We ran ωB97X-D3(BJ) on gaseous MoCl3(NEtMe) (name: trichloro(ethylmethylamido)molybdenum) and found that its shortest Mo-Cl distance (center to ligand) is 2.265 Å, its longest Mo-Cl distance (center to ligand) is 2.276 Å, its Mo-N distance is 1.868 Å, its smallest Cl-Mo-Cl angle is 99 degrees, its largest Cl-Mo-Cl angle is 124 degrees and its smallest Cl-Mo-N angle is 102 degrees.
We ran PBE0-D3(BJ) on gaseous [MoCl5]2 (remark: a ground state's spin is unsure) and found that its shortest Mo-Cl distance (centre to ligand) is 2.247 Å, its longest Mo-Cl distance (centre to ligand) is 2.525 Å, its intrinsic atomic orbital charge on the central Mo is 1.19 e, its Bader charge on the central Mo is 2.14 e and its distance between the two central atoms is 3.807 Å.
When gaseous MoCl4I⁻ (triplet, anion of: tetrachloroiodomolybdenum) is calculated with ωB97X-D3(BJ), the shortest Mo-Cl distance (center to ligand) is 2.260 Å, the longest Mo-Cl distance (center to ligand) is 2.375 Å, the Mo-I distance is 2.716 Å, the smallest Cl-Mo-Cl angle is 90 degrees, the largest Cl-Mo-Cl angle is 120 degrees and the smallest Cl-Mo-I angle is 90 degrees.
We ran PBE0-D3(BJ) on gaseous MoCl3(OH)2 and found that its shortest Mo-Cl distance (centre to ligand) is 2.239 Å, its longest Mo-Cl distance (centre to ligand) is 2.376 Å, its Mo-O distance (centre to ligand) is 1.833 Å, its intrinsic atomic orbital charge on the central Mo is 1.52 e and its Bader charge on the central Mo is 2.37 e.